DFT results

Within scalar-relativistic PBE0, a neutral Cu atom interacting with a neutral Mo atom in vacuum (head-on impact, CM-frame energies, lowest electronic state obtained) (remark: not checked against measurements) is found to have a closest-approach distance at 1000 eV of 0.605 Å and a closest-approach distance at 3000 eV of 0.4282 Å.
Within r²SCAN+rVV10, an m-HfO2 (-111) slab in vacuum (P21/c, 4 cation layers) (unpassivated) (remark: not checked against measurements) is found to have a d_1,2 (cation layers numbered from the surface, mean of both surfaces) of 3.153 Å and a d_2,3 (cation layers numbered from the surface, mean of both surfaces) of 3.142 Å.
gaseous Ge(NMe2)2 (name: bis(dimethylamido)germanium) was studied in ωB97M-V without VV10//ωB97X-D3(BJ), where its molecular dipole moment equals 0.94 D.
the aqueous cleavage of the Si-O bond of Si(OSiH3)F2-OSiH3 (a cluster model of SiO2) by HCl (3 further explicit waters, etchant at 1 mol/L, its parts already together, associative path) was studied in ωB97M-V/SMD//B3LYP-D4 (remark: this method missed its lab check), where its relative electronic energy of the product complex (separated reactants set to zero) equals 3.6 kJ mol⁻¹.
Within transition-state theory on PBEsol, a single Cu adatom on the Cu_0.75W_0.25 surface alloy on Cu(100) (alloyed in the top layer only) (remark: not checked against measurements; the added element's arrangement is assumed) is found to have a hopping rate per path in the easiest direction at 25 °C of 4600 s⁻¹, a hopping rate per path in the easiest direction at 100 °C of 280000 s⁻¹, a hopping rate per path in the easiest direction at 250 °C of 3.1e+07 s⁻¹ and a hopping rate per path in the easiest direction at 400 °C of 4.3e+08 s⁻¹.
Hf single atom on divacancy-defective freestanding h-BN monolayer (adatom at its binding site) was studied in r²SCAN+rVV10 (remark: this method missed its lab check), where its perpendicular distance from the mid-plane of the sheet equals 1.14 Å.
Within r²SCAN+rVV10 with HSE06 band edges, an yttrium-for-germanium substitution in cristobalite-like germanium diselenide in I-42d, tetragonal (remark: a further charge may be stable; this method missed its lab check) is found to have a highest stable charge q of 1 e and a lowest stable net charge of -1 e.
Within r²SCAN+rVV10, the reaction Si-CH3 + HBr → Si-Br + CH4 of one molecule with one Si-CH3 bond in hydrogenated a-SiCN containing 39 atom % H (Si36N22C28H54 supercell) (at one 1.87 Å bond picked for a low transition state, with the attacked Si bonded to 1 N and 3 C, and the leaving C to 3 H and 1 Si at angles of 111°, 111° and 112° to the bond, before the molecule comes) (remark: the glass is a bond-switching model) is found to have a QTAIM charge of the attacked Si center of 2.88 e and a Bader effective charge of the departing C atom of -0.70 e.
An O atom (bonded to 3 In and 1 Zn; 3.61 Å from the defect) at interstitial H (charge -1; as H on metal; nearest metals Zn at 1.6 Å, In at 2.1 Å, In at 3.1 Å, In at 3.6 Å and Zn at 3.6 Å) in a-InZnO (In:Zn = 2:1) was studied in LAK on r²SCAN geometries (remark: such values missed their lab check; a learned potential made the glass; usually not the lowest form at this charge), where its ¹⁷O quadrupolar coupling constant C_Q equals 3.29 MHz.
Within ωB97X-D3(BJ), gaseous AlCl2Br⁺ (doublet, cation of: bromodichloroaluminium) is found to have a vibrational wavenumber in the harmonic approximation (mode 1 out of 6, lowest first) of 92 cm⁻¹, a vibrational wavenumber in the harmonic approximation (mode 2 out of 6, lowest first) of 141 cm⁻¹, a vibrational wavenumber in the harmonic approximation (mode 3 out of 6, lowest first) of 147 cm⁻¹, a vibrational wavenumber in the harmonic approximation (mode 4 out of 6, lowest first) of 297 cm⁻¹, a vibrational wavenumber in the harmonic approximation (mode 5 out of 6, lowest first) of 435 cm⁻¹ and a vibrational wavenumber in the harmonic approximation (mode 6 out of 6, lowest first) of 736 cm⁻¹.
Within harmonic transition-state theory on RPBE//rev-vdW-DF2, the reaction Sc(Me-amd)Cp2* → Sc(CH3NC(CH3)NCH2)Cp2* + H* on Al/Sc-terminated Al3Sc(111) (Me-amd: N,N'-dimethylacetamidinate) (remark: the reactant is unbound in this method, so this means little) is found to have a log10 kf(200 °C) in s⁻¹ of 1.2, a log10 kf(300 °C) in s⁻¹ of 3.2 and a log10 kf(400 °C) in s⁻¹ of 4.7.
Pentakis(dimethylamido)tantalum adsorbed on a full inhibitor layer of (dimethylamino)trimethylsilane (bound by SiMe3(NMe2) + H* → SiC3H9* + C2H7N; 0.7 per nm²) on methylated a-SiO2 slab modeling SiOCH, bearing 2.8 Si-CH3 groups and 1.4 OH groups per nm² (lateral cell area: 1.45 nm²) was studied in rev-vdW-DF2//r²SCAN+rVV10 (remark: not checked against measurements; one patch of a glass that a learned potential made; the slab may have a lower form), where its molecular adsorption energy (negative if bound) equals -0.69 eV.
A C atom (bonded to H, 2 C and Zr; one of 5 alike) of intact adsorbed ZrCp(NMe2)3 on bare Ru(0001) (coverage 0.99 per nm²) was studied in r²SCAN on r²SCAN+rVV10 geometries, where its ground-state QTAIM charge of C equals -0.17 e and its highest minus lowest initial-state C 1s core-level shift (CLS) among like atoms equals 0.10 eV.
Within r2SCAN, O interstitial in amorphous In-Zn-O (In:Zn = 5:1) (site that at defect charge 0 hosts a peroxo group, with two O–In bonds of 2.11 and 2.17 Å from one O and two of 2.12 and 2.16 Å from the other) (remark: a learned potential made the glass; not checked against measurements, and a related check on crystals missed; the RPA puts such levels lower in energy; one site in one model; includes a lasting rearrangement of the glass) is found to have an Ec − ε(0/−2) of 0.38 eV.
CHOH(ads) → CH(ads) + OH(ads) on mixed-terminated (Co/Si) CoSi2(110) was studied in harmonic transition-state theory on r²SCAN+rVV10//rev-vdW-DF2 (remark: the same calculation in rev-vdW-DF2 missed its lab check on barriers), where its log10 kf(200 °C) in s⁻¹ equals 6.8, its log10 kf(300 °C) in s⁻¹ equals 7.8, its log10 kf(400 °C) in s⁻¹ equals 8.5 and its log10 of the reverse rate constant in s⁻¹ at 300 °C, per site at unit coverages equals -6.2.
the heterostructure of two (110)-oriented body-centered cubic molybdenum leads separated by 4 atomic planes of (001)-oriented ZrN in the rock-salt structure (stacking sequence from the bottom, 6:4:6 surface-cell match, coherency strain at most 2%, relative azimuthal rotation of close-packed rows between neighbours 11° then 11°) was studied in r2SCAN (remark: an idealized interface), where its interlayer spacing between the lower Mo and the ZrN equals 2.50 Å, its shortest Mo–N interatomic distance at the lower Mo/ZrN interface equals 2.22 Å and its shortest Mo–Zr interatomic distance at the lower Mo/ZrN interface equals 2.66 Å.
Within PBE0-D3(BJ)/SMD//B3LYP-D4, the splitting of the Si-H bond of the SiGe model compound Si(GeH3)3-H by the F⁻ anion in water (3 added explicit waters, c(etchant) = 1 mol/L, along the associative path) (remark: this method missed its lab check; the change with temperature is unreliable) is found to have a log10(k_Eyring/s⁻¹) per bond at 80 °C with 1 mol/L etchant of -6.6.
perovskite SrTiO3 with 1 Y for Ti and 1 F for O in 8 formula units (lowest arrangement found, stress-free, space group P1, pseudocubic axes a ≤ b ≤ c, single domain at 0 K and fixed strain) was studied in PBEsol (remark: the same calculation in r2SCAN+rVV10 missed its lab check; the field probably drives it into or near another form; the cell is polar, so this may be a frozen ferroelectric's response; omits the quantum motion that keeps real SrTiO3 non-polar), where its ΔD/(ε0 ΔE) along a between E = ±1 MV/cm equals 199, its a-axis polarisation induced by a field of 1 MV/cm in the less polarisable sense equals 4.81 μC/cm², its energy stored per unit volume at 1 MV/cm along a, in the less easily polarised sense equals 2.25 J/cm³, its polarization change ΔP along a under 1 MV/cm applied in the dielectrically softer sense equals 30.28 μC/cm² and its stored energy density at 1 MV/cm along a (softer field polarity) equals 14.51 J/cm³.
SiMe3(NMe2) adsorbed on hydroxylated monoclinic ZrO2(-111), with 4.5 bridging OH per nm² (molecular adsorbate, areal density 0.75 nm⁻²) was studied in HSE06-D3//r²SCAN+rVV10 (remark: not checked against measurements; a bond of the surface opens), where its adsorption energy (negative if bound) equals -1.16 eV.
Within a collision-limit estimate on ωB97M(2)//PBE0-D3(BJ), the gas-phase reaction PbF3 → PbF2 + F (remark: not checked against measurements) is found to have a log10 of an upper bound on the high-pressure rate constant in s⁻¹ at 200 °C of 1.2, a log10 of an upper bound on the high-pressure rate constant in s⁻¹ at 300 °C of 3.8 and a log10 of an upper bound on the high-pressure rate constant in s⁻¹ at 400 °C of 5.7.
Within HSE06 (relaxed in HSE06) + transition-state theory with r²SCAN prefactors, a two-H O-vacancy complex in a-InGaZnO4 cooled at 270×10¹² K s⁻¹ (average over sites) (remark: a learned potential made the glass; not checked against measurements; a larger cell would probably lower r2SCAN's barrier at some sites) is found to have a log10 k, k in s⁻¹, for the lowest-barrier conversion of two H on metals into H2, charge state 0, 100 °C of -8.4, a log10 k, k in s⁻¹, for the lowest-barrier conversion of two H on metals into H2, charge state 0, 250 °C of -2.1 and a log10 k, k in s⁻¹, for the lowest-barrier conversion of two H on metals into H2, charge state 0, 400 °C of 1.4.
the AlH(CH3)2 + CoCl2 → AlH(CH3)2Cl + CoCl reaction with all species adsorbed on Al/Co-terminated CoAl(110) was studied in r²SCAN+rVV10//rev-vdW-DF2 (remark: this method puts whole depositions too far uphill; the energy of spin polarization is rev-vdW-DF2's; the program warned about an electronic state; the slab's lower magnetic state isn't used), where its reaction energy with each species adsorbed separately equals 0.14 eV.
Within PBEsol (partly with r²SCAN force constants) + T-matrix and Boltzmann transport, Mn on C's site in C in Fd-3m (charge -1, no free-carrier scattering, 1e20 defects/cm³, 300 K, relaxation-time approximation) (remark: the same calculation in r2SCAN missed its lab check on dopants that give free carriers; from a small supercell, whose images affect the defect strongly) is found to have a frequency at which the cumulative κL reaches 50% of its total of 5.5 THz and a MFP below which phonons contribute 50% of the lattice thermal conductivity of 860 nm.
a-InGaZnO (In:Ga:Zn = 1:3:6) with one O atom replaced by Cl (at an O site originally bonded to In at 2.12 Å, Zn at 2.15 Å, In at 2.29 Å, In at 2.41 Å, Fermi level at the conduction band minimum, against ½Cl2 and ½O2) was studied in r2SCAN (remark: a learned potential made the glass; not checked against measurements; one site in one model), where its E_f (q = -1) equals 0.64 eV.
the gas-phase oxidative addition Ru(cymene) + H2 → RuH2(cymene) (cymene: p-cymene) was studied in ωB97M-V//ωB97X-D3(BJ) (ωB97X-V for some structures) (remark: this method missed its lab check on transition metals' reaction enthalpies), where its ΔHr(T = 298 K) equals -138.6 kJ mol⁻¹, its Gibbs free energy change for the reaction at 100 °C and 1 bar equals -89.1 kJ mol⁻¹, its Gibbs free energy change for the reaction at 200 °C and 1 bar equals -75.3 kJ mol⁻¹, its Gibbs free energy change for the reaction at 300 °C and 1 bar equals -61.4 kJ mol⁻¹ and its Gibbs free energy change for the reaction at 400 °C and 1 bar equals -47.4 kJ mol⁻¹.
A nickel-for-zirconium substitution in zirconium diboride in P6/mmm, hexagonal (Δμi ≤ 0 and vacancy E_f ≥ 0 as the only bounds on the rich limits, no limits from other compounds) was studied in r2SCAN (remark: not checked against measurements; may not be converged with the cell's size), where its Ni impurity formation energy in the Zr-rich limit, referenced to bulk Ni equals 4.60 eV and its Ni impurity formation energy in the B-rich limit, referenced to bulk Ni equals 1.40 eV.
Within r²SCAN+rVV10, wurtzite AlN with Sc on 37.5% of the cation sites (stress-free, one quasi-random Al30Sc18N48 cell, single domain) is found to have a clamped-ion contribution to the piezoelectric constant e33 of -0.52 C m⁻², an e33, ionic part of 3.12 C m⁻² and a clamped-ion elastic stiffness constant c33 of 351 GPa.
Within transition-state theory on optB88-vdW//r²SCAN+rVV10, the reaction Mo(cht)(CO)3 → Mo(cht)(CO)2* + CO* (Mo(cht)(CO)3 = tricarbonyl(cycloheptatriene)molybdenum) at a full inhibitor layer of (dimethylamino)trimethylsilane (bound by SiMe3(NMe2) → SiC5H14N* + ½ H2; 2.0 per nm²), less one molecule per cell, on pristine Mo(110) (lateral cell area 1.54 nm², under 10 Pa of gas) (remark: not checked against measurements; from a constrained structure, not a true saddle; with estimated vibrations) is found to have a lg(k_rev/s⁻¹), T = 250 °C of 11.4 and a lg(rf / s⁻¹) per site, reverse reaction excluded, T = 250 °C of 4.1.
Within ωB97M-V//ωB97X-D3(BJ), gaseous SiClBrI (name: bromochloroiodosilyl radical) is found to have a Si(3p) character of the hole left by vertical ionisation of 30 %, a Si(3s) character of the hole left by vertical ionisation of 21 %, an I(5p) character of the hole left by vertical ionisation of 20 %, a Br(4p) character of the hole left by vertical ionisation of 14 %, a Cl(3p) character of the hole left by vertical ionisation of 10 % and a vacated-MO fraction outside the free atoms' occupied AO shells (vertical ionization) of 4 %.
Within optB88-vdW//rev-vdW-DF2, the reaction TaBr5(g) + 7 SiH2Cl2(g) → TaSi2(s) + 5/2 SiHCl3(g) + 5/2 SiH2Br2(g) + 13/2 HCl(g) (remark: this method missed its lab check, putting depositions too far uphill) is found to have a reaction energy (electronic) of 4.26 eV, a ΔG at 200 °C with each gas at 1 bar of 2.20 eV, a ΔG at 300 °C with each gas at 1 bar of 1.81 eV and a ΔG at 400 °C with each gas at 1 bar of 1.40 eV.
Within HSE06, a pair made of a carbon-for-aluminum substitution and an oxygen vacancy defect in sapphire (aluminium oxide) (charge 0, spin 1/2, about C1 symmetry, nucleus: Al with 5 O at 1.85 to 2.00 Å and 1 C at 2.23 Å, 2.23 Å from the atom with the most spin) (remark: this charge is never the stable one; the isotropic part lacks core polarization) is found to have a principal ²⁷Al hyperfine coupling of smallest magnitude of 68.3 MHz, a ²⁷Al principal hyperfine constant Aii (middle in magnitude) of 68.7 MHz and a largest-magnitude principal value of the ²⁷Al hyperfine tensor of 90.6 MHz.
the gas-phase dissociation tBuI⁻ (in loosely held pieces) → tBu⁻ + I (parent molecule: tert-butyl iodide) was studied in ωB97M-V//ωB97X-D3(BJ) (remark: not checked against measurements), where its reaction energy for dissociation at 0 K equals 3.27 eV.